Q: What does transition-state theory on r²SCAN+rVV10 give for the reaction O-[C3H9Si]* + Hf(NO3)4 → O-Hf(NO3)3* + [C3H9Si]NO3 at a full inhibitor layer of (dimethylamino)trimethylsilane (bound by SiMe3(NMe2) + H* → SiC3H9* + C2H7N; 2.8 per nm²) on non-crystalline SiO<sub>2</sub> with 4.1 surface OH groups per square nanometer (1.45 nm² cell, gas at 10 Pa) (remark: not checked against measurements; one patch of a glass that a learned potential made; the slab has a lower form; with estimated vibrations)?
A: The E<sub>a</sub>(from adsorbed state, 250 °C) in the Arrhenius rate law is 1.88 eV, the lg(A/s⁻¹) for the forward reaction of the adsorbed reactant, T = 250 °C is 11.5, the log10[k(250 °C)/s⁻¹] for the adsorbed precursor state reacting is -6.6, the log10 of the backward rate constant (s⁻¹) at 250 °C is 5.1 and the log10 of the reaction probability at 250 °C is -18.4.

Q: What does transition-state theory on r²SCAN+rVV10 give for the reaction [C2H2N3]* + HfCl4 → Cl* + [C2H2N3]HfCl3 at a full inhibitor layer of 1,2,4-triazole (bound by triazole + NH2* → C2H2N3* + NH3; 3.4 per nm²), less one molecule per cell, on amorphous Si3N4 with 4.3 NH2 and 4.3 NH per nm² (1.16 nm² cell, gas at 10 Pa) (remark: not checked against measurements; from a constrained structure, not a true saddle; its edge-sharing tetrahedra may be unusually reactive; one patch of a glass that a learned potential made; the slab has a lower form; with estimated vibrations)?
A: The E<sub>a</sub>(from adsorbed state, 250 °C) in the Arrhenius rate law is 2.35 eV, the lg(A/s⁻¹) for the forward reaction of the adsorbed reactant, T = 250 °C is 13.1, the log10[k(250 °C)/s⁻¹] for the adsorbed precursor state reacting is -9.5, the log10 of the backward rate constant (s⁻¹) at 250 °C is 4.1 and the log10 of the reaction probability at 250 °C is -6.5.